{"formula": "Li2Mn3O8Rh", "sg": "C2/m", "xc": "r2SCAN+U", "CB effective mass me* at 3° from the a* direction [m0]": 0.77, "electron effective mass along b [m0]": 0.98, "electron mass 3° off the c-axis [m0]": 1.0}
{"formula": "H6Li4Rh", "sg": "R-3c", "xc": "HSE06", "calculated VBM–CBM gap [eV]": 0.0}
{"formula": "Ti6MoFe5", "sg": "Immm", "xc": "r2SCAN", "plasma frequency ωp [eV]": 4.29, "√⟨v_F²⟩ [×10⁵ m/s]": 4.19, "ρ0 × λ [×10⁻¹⁶ Ω m²]": 11.9, "lowest plasma frequency ωp [eV]": 4.14, "maximum plasma frequency [eV]": 4.50, "product of bulk resistivity and mean free path (ρ0λ) along the optimal axis [×10⁻¹⁶ Ω m²]": 11.2}
{"formula": "Au9BaPd3", "sg": "C2/m", "xc": "r2SCAN", "Ba 5p orbital occupancy per atom": 6.0, "Ba 5p-band center vs. EF (occupied states) [eV]": -13.10, "Pd 4d orbital occupancy per atom": 9.4, "Pd 4d-band center vs. EF (occupied states) [eV]": -2.33, "Au 5d orbital occupancy per atom": 9.8, "Au 5d-band center vs. EF (occupied states) [eV]": -3.97}
{"formula": "Ca2CuMg2", "sg": "Ibam", "xc": "r2SCAN", "formation enthalpy [eV/atom]": -0.1}
{"formula": "potassium tetracyanoplatinate (K2Pt(CN)4)", "sg": "Pccn", "xc": "r2SCAN", "principal component of the electric field gradient at the potassium site [×10²¹ V/m²]": 0.78, "asymmetry parameter of the electric field gradient at K": 0.82, "absolute value of the nuclear quadrupole coupling constant of potassium [MHz]": 1.13, "highest nuclear quadrupole resonance frequency of potassium [MHz]": 0.626}
{"formula": "PtSeS", "sg": "P3m1", "xc": "r2SCAN+rVV10", "density-of-states mass of conduction electrons [m0]": 0.98, "effective density of states for electrons at T = 300 K [cm^-3]": 2.4e+19, "energy difference between the first and second conduction bands [eV]": 0.27, "hole effective mass mh* [m0]": 0.73, "hole density-of-states effective mass [m0]": 1.1, "VB effective density of states at 300 K [cm^-3]": 2.8e+19}
{"formula": "AlCoCr4S8", "sg": "F-43m", "xc": "r2SCAN", "formation energy relative to the convex hull [meV atom⁻¹]": 0.0, "cohesion energy [eV/atom]": 4.32, "theoretical density [g cm⁻³]": 3.72}
{"formula": "CeGe2Ir2", "sg": "P4/nmm", "xc": "r2SCAN", "calculated E_gap with SO coupling [eV]": 0.00}
{"formula": "Br4Cl2K2Ti", "sg": "C2/m", "xc": "r2SCAN+rVV10", "effective mass of electrons [m0]": 2.80}
{"formula": "Ag2AuZn3", "sg": "Fmmm", "xc": "r2SCAN", "4d-projected local density of states at the Fermi level per eV per silver atom": 0.037, "5d-projected local density of states at the Fermi level per eV per gold atom": 0.047, "3d-projected local density of states at the Fermi level per eV per zinc atom": 0.004}
{"formula": "Mg6ScY", "sg": "P4/mmm", "xc": "r2SCAN", "Y 4d orbital occupancy per atom": 3.0, "Y 4d-band center vs. EF (occupied states) [eV]": -1.01, "Sc 3d orbital occupancy per atom": 2.3, "Sc 3d-band center vs. EF (occupied states) [eV]": -0.79}